DFT results

At the r2SCAN level, In4Hf2PbO12 (P1) (remark: doubtful) shows a harmonic average of the effective mass of holes over crystal directions of 2.284 m₀.
At the r2SCAN level, Ga2Al8P4Sb5As (C2) shows a harmonic average of the effective mass of holes over crystal directions of 0.230 m₀.
According to r2SCAN, In3Al3As4P2 (Cm) (P = 1 GPa) has a harmonic average of the effective mass of holes over crystal directions of 0.260 m₀.
According to rVV10, C2H4N2S2 (P21/c) (P = 1 GPa) (remark: doubtful) has a harmonic average of the effective mass of holes over crystal directions of 2.356 m₀.
According to mTASK, Na2SrSe2 (P-3m1) (+1% (11-20) biaxial strain) (remark: doubtful) has a harmonic average of the effective mass of holes over crystal directions of 1.060 m₀.
According to r2SCAN, Cs2HgSe2 (C2/m) (remark: doubtful) has a harmonic average of the effective mass of holes over crystal directions of 0.919 m₀.
At the PBEsol level, KVCl6 (F-43m) (+1% [111] uniaxial strain) (remark: doubtful) shows a harmonic average of the effective mass of holes over crystal directions of 1.520 m₀.
According to r2SCAN, RbGdTe2 (R-3m) has a harmonic average of the effective mass of holes over crystal directions of 0.338 m₀, a shear modulus (VRH average) of 17.74 GPa, a Young's modulus E in the Hill approximation of 44.25 GPa, a stiffness matrix element C11 of 55.46 GPa, a stiffness matrix element C12 of 15.19 GPa and a stiffness matrix element C13 of 18.27 GPa.
According to r²SCAN+SOC, Zr3Pt2NiGe3 (P3m1) (+0.5% (11-20) biaxial strain) has a harmonic average of the effective mass of holes over crystal directions of 0.469 m₀, a ΔE vs. the undeformed cell of 0.778 meV/atom and an average in-plane stress (σxx + σyy)/2 (tensile > 0) of 1.326 GPa.
According to PBEsol, Ba2CeSnO6 (Fm-3m) (remark: doubtful) has a harmonic average of the effective mass of holes over crystal directions of 1.828 m₀.
At the PBEsol level, KAuH2S2 (Pm) (remark: doubtful) shows a harmonic average of the effective mass of holes over crystal directions of 0.300 m₀.
According to r²SCAN+rVV10, hexagonal SrNiO3 (-1.5% [1-100] uniaxial strain) (remark: doubtful) has a harmonic average of the effective mass of holes over crystal directions of 3.713 m₀.
At the LDA level, Pb4AtI7 (Cm) shows a harmonic average of the effective mass of holes over crystal directions of 0.525 m₀.
According to PBEsol, Pb2SrCaSe4 (P2/m) has a harmonic average of the effective mass of holes over crystal directions of 0.289 m₀.
According to PBEsol, BN (F-43m) has a harmonic average of the effective mass of holes over crystal directions of 0.519 m₀.
According to optPBE-vdW, CrBrI2 (Amm2) (remark: not the ground state; doubtful) has a harmonic average of the effective mass of holes over crystal directions of 2.736 m₀.
At the r2SCAN level, Pb2HfTiO6 (Fm-3m) shows a harmonic average of the effective mass of holes over crystal directions of 0.477 m₀.
At the HSE06+D3 level, F (Fmmm) (P = 4 GPa) (remark: doubtful) shows a harmonic average of the effective mass of holes over crystal directions of 2.807 m₀.
According to rVV10, CH7N7O4 (Pc) (-3% biaxial strain in the (001) plane) (remark: doubtful) has a harmonic average of the effective mass of holes over crystal directions of 3.693 m₀.
At the rVV10 level, ordered SnTe0.25S1.75 (P3m1) (remark: doubtful) shows a harmonic average of the effective mass of holes over crystal directions of 0.495 m₀.
At the MS-PBEl level, C7H5ClO2 (P21) (remark: doubtful) shows a harmonic average of the effective mass of holes over crystal directions of 3.518 m₀.
At the r2SCAN level, PbZrN2 (R-3m) shows a harmonic average of the effective mass of holes over crystal directions of 0.330 m₀, a shear modulus (VRH average) of 97.68 GPa, a Young's modulus E in the Hill approximation of 243.1 GPa, a stiffness matrix element C11 of 313.0 GPa and a stiffness matrix element C12 of 84.81 GPa.
At the v2-sregTM level, CuBC4N4 (P-43m) (remark: doubtful) shows a harmonic average of the effective mass of holes over crystal directions of 4.699 m₀.
According to rev-vdW-DF2, ZnAl2Se4 (R-3m) ((0001) plane strained biaxially by +3%, remaining dimensions unchanged) has a harmonic average of the effective mass of holes over crystal directions of 0.749 m₀, a ΔE vs. the undeformed cell of 15.47 meV/atom and an average in-plane stress (σxx + σyy)/2 (tensile > 0) of 3.347 GPa.
At the PBEsol level, AgNCO (R3m) shows a harmonic average of the effective mass of holes over crystal directions of 1.246 m₀.
At the vdW-DF level, KH2PO3S (Cm) (+1% biaxial strain in the (001) plane) (remark: doubtful) shows a harmonic average of the effective mass of holes over crystal directions of 8.146 m₀.
According to PBEsol, Cs3Cl2Br (P-3m1) (remark: doubtful) has a harmonic average of the effective mass of holes over crystal directions of 2.838 m₀.
According to HISS+SOC, C12H30I4N2 (C2/m) (remark: doubtful) has a harmonic average of the effective mass of holes over crystal directions of 2.733 m₀.
According to PBEsol, NaAgTa2N4 (P1) (remark: doubtful: it relaxed to a cell whose proportions differ from the given one's by over 8%) has a harmonic average of the effective mass of holes over crystal directions of 1.245 m₀ and a ΔE relative to the I-4 configuration of 1.008 meV/atom.
According to PBEsol, AgYPo2 (Fd-3m) has a harmonic average of the effective mass of holes over crystal directions of 0.305 m₀ and a ΔE relative to the R-3m configuration of 0.819 meV/atom.
According to PBEsol, tetragonal SrHfO3 (I4/mcm) (+1.5% [110] uniaxial strain) (remark: doubtful: two programs disagree under PBEsol) has a harmonic average of the effective mass of holes over crystal directions of 2.350 m₀.
According to HSE12s, C17H10N5O8S4 (P-1) (remark: doubtful) has a harmonic average of the effective mass of holes over crystal directions of 2.604 m₀.